Computed values

Q: What does scalar-relativistic PBE0 give for an isolated neutral S–Se atom pair (lowest electronic state found, head-on collision, vs. center-of-mass energy) (remark: not checked against measurements)?
A: The distance of closest approach (at 1 eV) is 1.601 Å, the distance of closest approach (at 3 eV) is 1.548 Å, the distance of closest approach (at 10 eV) is 1.428 Å, the distance of closest approach (at 30 eV) is 1.249 Å, the distance of closest approach (at 100 eV) is 0.990 Å and the distance of closest approach (at 300 eV) is 0.734 Å.

Task: estimate the scalar-relativistic CCSD(T) result for an isolated pair of neutral Li and Lu atoms (lowest electronic state found, head-on collision, by centre-of-mass energy) (remark: not checked against measurements).
Answer: distance of closest approach (at 1000 eV) 0.3434 Å and distance of closest approach (at 3000 eV) 0.2167 Å

Task: estimate the scalar-relativistic CCSD(T) result for an isolated pair of neutral Ba and Re atoms (lowest electronic state found, head-on collision, by centre-of-mass energy) (remark: not checked against measurements; lacks spin-orbit coupling, which matters here).
Answer: distance of closest approach (at 1 eV) 2.119 Å, distance of closest approach (at 3 eV) 1.978 Å, distance of closest approach (at 10 eV) 1.763 Å, distance of closest approach (at 30 eV) 1.538 Å and distance of closest approach (at 100 eV) 1.268 Å

Task: estimate the scalar-relativistic ωB97M-V result for an isolated neutral Fe–Ni atom pair (lowest electronic state found, head-on collision, vs. center-of-mass energy) (remark: not checked against measurements).
Answer: distance of closest approach (at 1 eV) 1.692 Å, distance of closest approach (at 3 eV) 1.570 Å, distance of closest approach (at 10 eV) 1.378 Å, distance of closest approach (at 30 eV) 1.160 Å, distance of closest approach (at 100 eV) 0.923 Å and distance of closest approach (at 300 eV) 0.716 Å

Task: estimate the scalar-relativistic ωB97M-V result for an isolated neutral Cu–Tc atom pair (lowest electronic state found, head-on collision, vs. center-of-mass energy) (remark: not checked against measurements).
Answer: distance of closest approach (at 1 eV) 1.862 Å, distance of closest approach (at 3 eV) 1.741 Å, distance of closest approach (at 10 eV) 1.534 Å, distance of closest approach (at 30 eV) 1.295 Å, distance of closest approach (at 100 eV) 1.037 Å and distance of closest approach (at 300 eV) 0.814 Å

Task: estimate the scalar-relativistic r2SCAN result for an isolated neutral Kr–Pb atom pair (lowest electronic state found, head-on collision, vs. center-of-mass energy) (remark: not checked against measurements; lacks spin-orbit coupling, which matters here).
Answer: distance of closest approach (at 1 eV) 2.467 Å, distance of closest approach (at 3 eV) 2.205 Å, distance of closest approach (at 10 eV) 1.881 Å, distance of closest approach (at 30 eV) 1.574 Å and distance of closest approach (at 100 eV) 1.245 Å

Q: What does scalar-relativistic PBE0 give for an isolated neutral Cr–Y atom pair (lowest electronic state found, head-on collision, vs. center-of-mass energy) (remark: not checked against measurements)?
A: The distance of closest approach (at 1000 eV) is 0.578 Å and the distance of closest approach (at 3000 eV) is 0.3986 Å.

Task: estimate the scalar-relativistic LDA result for an isolated neutral B–In atom pair (lowest electronic state found, head-on collision, vs. center-of-mass energy) (remark: not checked against measurements).
Answer: distance of closest approach (at 1000 eV) 0.3946 Å and distance of closest approach (at 3000 eV) 0.2507 Å

Task: estimate the scalar-relativistic ωB97M-V result for an isolated neutral K–Re atom pair (lowest electronic state found, head-on collision, vs. center-of-mass energy) (remark: not checked against measurements; lacks spin-orbit coupling, which matters here).
Answer: distance of closest approach (at 1 eV) 2.365 Å, distance of closest approach (at 3 eV) 2.033 Å, distance of closest approach (at 10 eV) 1.653 Å, distance of closest approach (at 30 eV) 1.379 Å and distance of closest approach (at 100 eV) 1.083 Å

Q: What does scalar-relativistic CCSD(T) give for an isolated neutral H–Xe atom pair (lowest electronic state found, head-on collision, vs. center-of-mass energy) (remark: not checked against measurements)?
A: The distance of closest approach (at 1 eV) is 1.835 Å, the distance of closest approach (at 3 eV) is 1.464 Å, the distance of closest approach (at 10 eV) is 1.110 Å, the distance of closest approach (at 30 eV) is 0.836 Å, the distance of closest approach (at 100 eV) is 0.567 Å and the distance of closest approach (at 300 eV) is 0.3681 Å.

Task: estimate the scalar-relativistic CCSD(T) result for an isolated neutral Al–Mn atom pair (lowest electronic state found, head-on collision, vs. center-of-mass energy) (remark: not checked against measurements).
Answer: distance of closest approach (at 1 eV) 2.044 Å, distance of closest approach (at 3 eV) 1.763 Å, distance of closest approach (at 10 eV) 1.443 Å, distance of closest approach (at 100 eV) 0.900 Å, distance of closest approach (at 300 eV) 0.658 Å and distance of closest approach (at 1000 eV) 0.4352 Å

Q: What does scalar-relativistic Hartree-Fock give for an isolated pair of neutral As and Bi atoms (lowest electronic state found, head-on collision, by centre-of-mass energy) (remark: not checked against measurements; lacks spin-orbit coupling, which matters here)?
A: The distance of closest approach (at 1 eV) is 2.113 Å, the distance of closest approach (at 3 eV) is 1.970 Å, the distance of closest approach (at 10 eV) is 1.742 Å, the distance of closest approach (at 30 eV) is 1.494 Å and the distance of closest approach (at 100 eV) is 1.201 Å.

Task: estimate the scalar-relativistic LDA result for an isolated neutral Ar–Y atom pair (lowest electronic state found, head-on collision, vs. center-of-mass energy) (remark: not checked against measurements).
Answer: distance of closest approach (at 1000 eV) 0.545 Å and distance of closest approach (at 3000 eV) 0.3726 Å

Task: estimate the scalar-relativistic PBE0 result for an isolated neutral F–Co atom pair (lowest electronic state found, head-on collision, vs. center-of-mass energy) (remark: not checked against measurements).
Answer: distance of closest approach (at 1000 eV) 0.3933 Å and distance of closest approach (at 3000 eV) 0.2486 Å

Task: estimate the scalar-relativistic Hartree-Fock result for an isolated neutral Mg–Fe atom pair (lowest electronic state found, head-on collision, vs. center-of-mass energy) (remark: not checked against measurements).
Answer: distance of closest approach (at 3000 eV) 0.281 Å

Q: What does scalar-relativistic CCSD(T) give for an isolated neutral Mn–Rh atom pair (lowest electronic state found, head-on collision, vs. center-of-mass energy) (remark: not checked against measurements; less sure, as one determinant describes the pair poorly)?
A: The distance of closest approach (at 10 eV) is 1.450 Å.

Task: estimate the scalar-relativistic Hartree-Fock result for an isolated pair of neutral Co and As atoms (lowest electronic state found, head-on collision, by centre-of-mass energy) (remark: not checked against measurements).
Answer: distance of closest approach (at 3000 eV) 0.3895 Å

Q: What does scalar-relativistic PBE0 give for an isolated neutral C–Ca atom pair (lowest electronic state found, head-on collision, vs. center-of-mass energy) (remark: not checked against measurements)?
A: The distance of closest approach (at 1 eV) is 1.540 Å, the distance of closest approach (at 3 eV) is 1.385 Å, the distance of closest approach (at 10 eV) is 1.152 Å, the distance of closest approach (at 30 eV) is 0.942 Å, the distance of closest approach (at 100 eV) is 0.727 Å and the distance of closest approach (at 300 eV) is 0.521 Å.

Task: estimate the scalar-relativistic ωB97M-V result for the Co + Co system (two neutral atoms in free space) (lowest electronic state found, head-on collision, vs. center-of-mass energy) (remark: not checked against measurements).
Answer: distance of closest approach (at 1000 eV) 0.520 Å and distance of closest approach (at 3000 eV) 0.3694 Å

Q: What does scalar-relativistic PBE0 give for an isolated pair of neutral Na and Cl atoms (lowest electronic state found, head-on collision, by centre-of-mass energy) (remark: not checked against measurements)?
A: The distance of closest approach (at 1 eV) is 1.648 Å, the distance of closest approach (at 3 eV) is 1.570 Å, the distance of closest approach (at 10 eV) is 1.394 Å, the distance of closest approach (at 30 eV) is 1.121 Å, the distance of closest approach (at 100 eV) is 0.811 Å and the distance of closest approach (at 300 eV) is 0.595 Å.

Q: What does scalar-relativistic ωB97M-V give for an isolated neutral Cl–La atom pair (lowest electronic state found, head-on collision, vs. center-of-mass energy) (remark: not checked against measurements)?
A: The distance of closest approach (at 1000 eV) is 0.589 Å and the distance of closest approach (at 3000 eV) is 0.402 Å.

Q: What does scalar-relativistic CCSD(T) give for an isolated neutral Rb–Os atom pair (lowest electronic state found, head-on collision, vs. center-of-mass energy) (remark: not checked against measurements)?
A: The distance of closest approach (at 300 eV) is 0.944 Å, the distance of closest approach (at 1000 eV) is 0.698 Å and the distance of closest approach (at 3000 eV) is 0.513 Å.

Q: What does scalar-relativistic LDA give for an isolated neutral B–Tc atom pair (lowest electronic state found, head-on collision, vs. center-of-mass energy) (remark: not checked against measurements)?
A: The distance of closest approach (at 1000 eV) is 0.379 Å and the distance of closest approach (at 3000 eV) is 0.238 Å.

Task: estimate the scalar-relativistic LDA result for an isolated neutral I–Os atom pair (lowest electronic state found, head-on collision, vs. center-of-mass energy) (remark: not checked against measurements).
Answer: distance of closest approach (at 300 eV) 1.011 Å, distance of closest approach (at 1000 eV) 0.758 Å and distance of closest approach (at 3000 eV) 0.559 Å

Q: What does scalar-relativistic CCSD(T) give for an isolated neutral Cu–Ta atom pair (lowest electronic state found, head-on collision, vs. center-of-mass energy) (remark: not checked against measurements; lacks spin-orbit coupling, which matters here; less sure, as one determinant describes the pair poorly)?
A: The distance of closest approach (at 30 eV) is 1.317 Å and the distance of closest approach (at 100 eV) is 1.071 Å.

Q: What does scalar-relativistic ωB97M-V give for an isolated neutral Ta–Tl atom pair (lowest electronic state found, head-on collision, vs. center-of-mass energy) (remark: not checked against measurements)?
A: The distance of closest approach (at 300 eV) is 1.023 Å, the distance of closest approach (at 1000 eV) is 0.779 Å and the distance of closest approach (at 3000 eV) is 0.588 Å.

Q: What does scalar-relativistic PBE0 give for an isolated neutral He–Xe atom pair (lowest electronic state found, head-on collision, vs. center-of-mass energy) (remark: the same calculation in r2SCAN missed its lab check on noble gases' repulsion below 80 eV)?
A: The distance of closest approach (at 1000 eV) is 0.2926 Å and the distance of closest approach (at 3000 eV) is 0.1683 Å.

Q: What does scalar-relativistic r2SCAN give for an isolated neutral P–W atom pair (lowest electronic state found, head-on collision, vs. center-of-mass energy) (remark: not checked against measurements; lacks spin-orbit coupling, which matters here)?
A: The distance of closest approach (at 1 eV) is 1.677 Å, the distance of closest approach (at 3 eV) is 1.624 Å, the distance of closest approach (at 10 eV) is 1.496 Å, the distance of closest approach (at 30 eV) is 1.303 Å, the distance of closest approach (at 100 eV) is 1.041 Å and the distance of closest approach (at 300 eV) is 0.806 Å.

Task: estimate the scalar-relativistic PBE0 result for an isolated pair of neutral K and Ba atoms (lowest electronic state found, head-on collision, by centre-of-mass energy) (remark: not checked against measurements).
Answer: distance of closest approach (at 1000 eV) 0.606 Å and distance of closest approach (at 3000 eV) 0.4155 Å

Task: estimate the scalar-relativistic r2SCAN result for an isolated neutral Mo–Tl atom pair (lowest electronic state found, head-on collision, vs. center-of-mass energy) (remark: not checked against measurements).
Answer: distance of closest approach (at 300 eV) 0.988 Å, distance of closest approach (at 1000 eV) 0.742 Å and distance of closest approach (at 3000 eV) 0.542 Å

Q: What does scalar-relativistic ωB97M-V give for an isolated neutral V–Tl atom pair (lowest electronic state found, head-on collision, vs. center-of-mass energy) (remark: not checked against measurements; lacks spin-orbit coupling, which matters here)?
A: The distance of closest approach (at 1 eV) is 2.147 Å, the distance of closest approach (at 3 eV) is 1.978 Å, the distance of closest approach (at 10 eV) is 1.726 Å, the distance of closest approach (at 30 eV) is 1.453 Å and the distance of closest approach (at 100 eV) is 1.145 Å.

Task: estimate the scalar-relativistic r2SCAN result for an isolated pair of neutral C and Nb atoms (lowest electronic state found, head-on collision, by centre-of-mass energy) (remark: not checked against measurements).
Answer: distance of closest approach (at 1 eV) 1.303 Å, distance of closest approach (at 3 eV) 1.261 Å, distance of closest approach (at 10 eV) 1.161 Å, distance of closest approach (at 30 eV) 1.014 Å, distance of closest approach (at 100 eV) 0.809 Å and distance of closest approach (at 300 eV) 0.605 Å